Q: What does PBEsol+SOC give for the (111) surface of Ti3In [Pm-3m] (11.9 Å film)?
A: The workfunction is 4.37 eV.

Task: estimate the PBEsol result for a (001) slab of Ir1 Pt1 [I4₁/amd, tetragonal] (15.5 Å film).
Answer: workfunction 5.76 eV

Task: estimate the r2SCAN+rVV10 result for a (112̄0) slab of Ag1 Cu3 Ni1 [R3m, rhombohedral] (3.9 Å film).
Answer: workfunction 4.43 eV

Task: estimate the r2SCAN+SOC result for the (010) surface of Mg4La2PtAg [Amm2] (4.4 Å film).
Answer: workfunction 3.11 eV

Q: What does PBEsol give for a (0001) slab of Ni3Sn-type UPt₃ (9.9 Å film)?
A: The workfunction is 4.45 eV.

Q: What does PBEsol give for the (10-10) surface of MgPrGa [P-62m] (6.4 Å film)?
A: The workfunction is 2.77 eV.

Task: estimate the r2SCAN+SOC result for a (100) slab of Pt1 Rh2 Ru1 [I4̄m2, tetragonal] (7.6 Å film).
Answer: workfunction 5.23 eV

Task: estimate the HSE06 result for a (001) slab of Ga2 Pt1 Zr1 [Pnma, orthorhombic] (9.8 Å film).
Answer: workfunction 4.03 eV

Q: What does r2SCAN+D3(BJ) give for a (101̄0) slab of Cu1 Ge2 Mg3 Y3 [P6̄2m, hexagonal] (18.6 Å film)?
A: The workfunction is 3.00 eV.

Task: estimate the r2SCAN+D3(BJ) result for a (112̄0) slab of Al2 Ca1 Pd4 Y1 [P6̄m2, hexagonal] (6.5 Å film).
Answer: workfunction 3.72 eV

Q: What does PBEsol give for the (110) surface of Ba2CaRuO6 [Fm-3m] (11.7 Å film) (remark: not the ground state)?
A: The workfunction is 4.03 eV.

Q: What does optB88-vdW give for a (100) film of Lu2Ni2In (about 7 Å thick, with Y for the outermost Lu)?
A: The workfunction is 3.34 eV.

Q: What does HISS give for a (001) thin film of Co1 Rh2 Te4 (about 12 Å thick (on the ordered crystal's own axes)) (remark: doubtful: this k-mesh is coarse for a metal)?
A: The workfunction is 4.81 eV.

Task: estimate the PBEsol result for the (110) surface of MnCo4Al5 [P4/mmm] (6.0 Å film).
Answer: workfunction 4.87 eV

Q: What does HSE12 give for a (100) slab of Co1 Mo3 Ni2 Si3 [Imm2, orthorhombic] (7.4 Å film)?
A: The workfunction is 4.89 eV.

Task: estimate the LDA result for a (100) slab of Ca1 N1 Ni1 P1 [P4/nmm, tetragonal] (9.0 Å film).
Answer: workfunction 3.51 eV

Q: What does PBEsol give for a (010) slab of Mo1 Ta3 [Immm, orthorhombic] (6.9 Å film)?
A: The workfunction is 4.83 eV.

Task: estimate the HSE06 result for a (112̄0) slab of Mo1 O2 Sc1 [R3̄m, rhombohedral] (4.5 Å film) (remark: doubtful: a missing or small moment may come from starting with too little spin, or none).
Answer: workfunction 2.47 eV

Task: estimate the optB88-vdW result for a (010) thin film of Ge1 Ni1 Y2 (about 8 Å thick (on the ordered crystal's own axes), with Pt for the outermost Ni).
Answer: workfunction 3.25 eV

Task: estimate the HSE06 result for the (101) surface of Y8Ti [I4/mmm] (8.8 Å film).
Answer: workfunction 2.75 eV

Q: What does PBEsol give for the (11-20) surface of BaGeAs [P-6m2] (18.3 Å film)?
A: The workfunction is 3.26 eV.

Task: estimate the vdW-DF-C09 result for a (001) slab of La1 Mg2 Y2 [Cmcm, orthorhombic] (8.2 Å film).
Answer: workfunction 2.69 eV

Task: estimate the MS-B86bl result for the (11-20) surface of Y2PTe [P63/mmc] (10.1 Å film).
Answer: workfunction 3.05 eV

Q: What does PBEsol give for a (101̄0) thin film of Au1 Ca1 Sb1 (about 8 Å thick, with Ag for the outermost Au)?
A: The workfunction is 4.07 eV.